Computed values

[PBE0-D3(BJ)//ωB97X-D3(BJ)] the gas-phase dissociative ionization e⁻ + CF3 → CF2⁺ + F + 2 e⁻ (remark: not checked against measurements): thermochemical threshold at 0 K = 14.99 eV
[DD-PBE0] an O vacancy holding one H in amorphous InGaZnO4 of low density (5.53 g/cm³), mean over sites (remark: a learned potential made the glass; not checked against measurements; leaves out levels buried in the valence band, so may be too shallow; some of its traps are shallow in r2SCAN, and may ionise in a larger cell): filled KS defect level referenced to the conduction-band minimum, charge -1 = -2.02 eV
[r2SCAN+rVV10//rev-vdW-DF2] acac* → CH₃C(O)CHC(CH₂)O* + H* on the Cu(111) surface, acac: acetylacetonate (remark: not checked against measurements): Δ_rE for separately adsorbed species = 0.18 eV
[r2SCAN with HSE06 band edges] 3C-SiC, Co dopant on a C site, in the growth that favours it most, with chemical potentials relative to the elements of -0.4 eV for Co and 0 eV for C (remark: an unsure finite-size correction; not checked against measurements): charge-state +3 formation energy (E_F at the VB maximum) = 2.75 eV
[RPBE on rescaled r2SCAN geometries] RuAl (space group Pm-3m), free-standing 0.75 nm thick (100) film, 5 atomic layers, both faces Al-terminated, with 5.6 F atoms/nm² adsorbed in an ordered layer on the top face (remark: not checked against measurements): [E(slab + n F) − E(slab) − (n/2) E(F₂)]/n without ZPE = -4.37 eV
[transition-state theory on rev-vdW-DF2//r2SCAN+rVV10] Mo(110) (clean surface), reaction MeSH → CH3S* + H* (by C-H scission; MeSH = methanethiol), 1.12 nm² cell, gas at 10 Pa (remark: this method missed its lab check on sticking probabilities; assumes that the H is carried off; with estimated vibrations): log10 of the net rate per site in s⁻¹ at 150 °C, for this reaction in the absence of competing ones = 4.5, log10 of the net rate per site in s⁻¹ at 250 °C, for this reaction in the absence of competing ones = 4.5, log10 of the net rate per site in s⁻¹ at 350 °C, for this reaction in the absence of competing ones = 4.5, log10 of the net rate per site in s⁻¹ at 450 °C, for this reaction in the absence of competing ones = 4.5
[ωB97X-D3(BJ)] gaseous HfCp(NH2)2, name: diamido(cyclopentadienyl)hafnium: zero-point vibrational energy = 3.614 eV
[r2SCAN-D4//ωB97X-D3(BJ)] gaseous BMe2(NSi2H6), name: (disilylamino)dimethylborane (remark: not checked against measurements; the ion is at best metastable): AEA = -0.48 eV, vertical detachment energy (VDE) of the anion = 0.97 eV
[transition-state theory on optB88-vdW//r2SCAN+rVV10] amorphous HfO2 with 6.7 OH per nm², reaction O-H* + HfCp(NMe2)3 → O-Hf(C5H5)(NMe2)2* + HNMe2 (HfCp(NMe2)3 = (cyclopentadienyl)tris(dimethylamido)hafnium) at a full inhibitor layer of hexanethiol (bound by HexSH + OH* → C6H13S* + H2O; 4.2 per nm²), 1.19 nm² cell, gas at 10 Pa (remark: not checked against measurements; from a constrained structure, not a true saddle; one patch of a glass that a learned potential made; with estimated vibrations): log k (base 10, k in s⁻¹) for the surface reaction from the adsorbed state at 250 °C = -44.3
[r2SCAN meta-GGA] ZrPtSi (space group Pnma), r2SCAN structure, axes b < a < c: ballistic-limit conductance per cross-sectional area, current crossing the (001) plane = 0.0516 ×10¹⁵ S/m², ballistic-limit conductance per cross-sectional area, current crossing the (100) plane = 0.0452 ×10¹⁵ S/m², ballistic-limit conductance per cross-sectional area, current crossing the (010) plane = 0.0656 ×10¹⁵ S/m², ballistic-limit conductance per cross-sectional area, current crossing the (110) plane = 0.0625 ×10¹⁵ S/m², ballistic-limit conductance per cross-sectional area, current crossing the (101) plane = 0.0490 ×10¹⁵ S/m², ballistic-limit conductance per cross-sectional area, current crossing the (011) plane = 0.0628 ×10¹⁵ S/m²
[HSE06 hybrid DFT] β-Ga2O3 (space group C2/m), N on O's site next to N on O's site, charge -1, spin 1/2, on the O site with 3 Ga at a mean 1.87 Å and the O site with 3 Ga at a mean 1.87 Å, about C2h symmetry, nucleus: Ga with 1 N at 1.90 Å and 5 O at 1.97 to 2.15 Å, 1.9 Å from the atom with the most spin, mean of 2 alike (remark: this charge is never the stable one): e²qQ/h for ⁶⁹Ga = -35.5 MHz, nuclear quadrupole coupling asymmetry η = 0.48, Voronoi spin population of the atom = -0.001 electrons, s-orbital spin population in the atom's PAW sphere = -0.004 electrons, spin-up minus spin-down p occupation in the atom's PAW sphere = -0.003 electrons, d-orbital spin population in the atom's PAW sphere = 0.003 electrons
[PBEsol on r2SCAN geometries] RuSi (space group Pm-3m), shear displacement of 1/2[11-1] across the (112) slip plane (remark: not checked against measurements; the energy rises all the way to the end): unstable SFE with out-of-plane relaxation only = 1862 mJ/m²
[r2SCAN+rVV10] bare Ru(0001), reaction Hf(MeCp)2Me(OMe) → Hf(MeCp)2(OMe)* + Me* (Hf(MeCp)2Me(OMe) = methoxo(methyl)bis(methylcyclopentadienyl)hafnium) at a full inhibitor layer of 3-hexyne (bound by hexyne → C6H9* + ½ H2; 3.2 per nm²), less one molecule per cell,, 1.57 nm² cell (remark: not checked against measurements; an unconfirmed saddle): TS energy relative to separated reactants = 0.96 eV, energy barrier with respect to the adsorbed state = 1.66 eV, E_TS(inhibited) − E_TS(uninhibited), each at its best site = 2.68 eV
[DFT (PBEsol)] HfO₂:Al (Pca2₁, 6.25% cation-site substitution, 1.56% of O sites vacant for charge balance), stress-free, one quasi-random Hf30Al2O63 cell, uniform polarization reversal with oxygen crossing the cation planes, through Pbcm (remark: not checked against measurements): ferroelectric switching barrier = 153.2 meV per formula unit, energy of the polarization-reversed state with respect to the starting state, for a fixed dopant arrangement = 12.2 meV per formula unit, P_s along c (ΔP/2) = 71.4 μC cm⁻²
[r2SCAN + one-dimensional multiphonon theory with HSE06 coupling] quartz (SiO₂) (space group P3₂21), complex of interstitial H and a Hf dopant on a Si site, net spin 1 μB at charge 0 and 0 μB at charge -1, in a metastable form at charge -1 (remark: one charge is never the lowest (negative U); one vibration describes it poorly; such values missed their lab check badly, and real capture can be far faster): direct multiphonon-emission cross section for conduction-band electron capture at room temperature, q = 0 = 4.7e-16 cm²
[ωB97M-V//ωB97X-D3(BJ)] gas-phase dissociation WO2Me2 → W(O)Me2 + O (remark: not checked against measurements; a ground state's spin is unsure): bond dissociation energy D_0 = 7.55 eV
[B2GP-PLYP-D3(BJ)//ωB97X-D3(BJ)] gas-phase electron-impact dissociative ionization e + ZrCl₄ → ZrCl₃⁺ + Cl + 2e (remark: not checked against measurements): thermochemical threshold at 0 K = 12.76 eV
[r2SCAN+rVV10 on r2SCAN geometries] an extra Cu atom in amorphous ZnSnO3, mean over cells' lowest sites (remark: not checked against measurements; a learned potential made the glass): charge-state transition level (+2/+1) referenced to the VBM = 0.90 eV
[harmonic transition-state theory on rev-vdW-DF2] BCl₃(a) → BCl₂(a) + Cl(a) on the W(110) facet (remark: this method missed its lab check on barriers): log10 of the rate constant of the forward reaction in s⁻¹ at 200 °C = 12.0, log10 of the rate constant of the forward reaction in s⁻¹ at 300 °C = 12.2, log10 of the rate constant of the forward reaction in s⁻¹ at 400 °C = 12.4, log10 of the reverse rate constant in s⁻¹ at 300 °C, per site at unit coverages = 4.0, log10 γ at 300 °C, γ = reaction probability per gas-surface collision = 0.0
[harmonic transition-state theory on RPBE//rev-vdW-DF2] conversion of the ring species cyclo[CH₂CH₂CH₂CH₂CH₂CH₂]* to cyclo[CH₂CH₂CH₂CH₂CH₂CH]* with release of H* onto Ir(111) (remark: the reactant is unbound in this method, so this means little): log10 of the rate constant of the forward reaction in s⁻¹ at 200 °C = 5.1, log10 of the rate constant of the forward reaction in s⁻¹ at 300 °C = 6.5, log10 of the rate constant of the forward reaction in s⁻¹ at 400 °C = 7.5
[PBE0-D3(BJ)//ωB97X-D3(BJ)] gaseous Nb(NMe2)4, name: tetrakis(dimethylamido)niobium (remark: not checked against measurements; a ground state's spin is unsure; the ion is at best metastable): AEA = -0.31 eV, vertical detachment energy (VDE) of the anion = 0.08 eV
[r2SCAN+rVV10] otherwise H-covered Si(001)-2×1, band of the antisymmetric Si-H stretch of SiH3 bonded to Ge (2 modes per cell) at the reacting site after the step SiH4(g) → SiH3* + H* (at the two atoms of one dimer (bare Ge and bare Ge)), 2.4 nm² cell (remark: not checked against measurements; this method's intensities are noisy on Si and Ge, and weak ones by twofold or more; the product may have lower forms): out-of-plane IR intensity per cell = 5.1 km/mol
[scalar-relativistic r2SCAN] two-atom system of uncharged Sn and Ta in free space, lowest electronic state found, spin-unrestricted (remark: spin-contaminated, so the true ground state's may differ): N_α − N_β at R = 0.4 Å = 3, N_α − N_β at R = 1.8 Å = 1, N_α − N_β at R = 2 Å = 1, N_α − N_β at R = 2.2 Å = 1
[r2SCAN+rVV10] silicon (amorphous, hydrogenated, 10 at.% H, cell formula H₁₂Si₁₀₈), one H2 molecule, at one cell's bottleneck, in a ring of 15 Si atoms, centred 1.4 Å from the nearest atom of the undisturbed glass, closest contact H to H 1.62 Å (remark: a learned potential made the glass; for the intact gas, which may also react with the glass): length of the diffusive jump over the energy barrier = 5.4 angstrom, maximum net displacement of a glass atom in the jump over the barrier = 0.1 angstrom, barrier height of that single hop above the higher of its two minima, at coarser numerical settings = 0.86 eV, E_m of that single hop from its lower-energy site (coarser settings) = 0.87 eV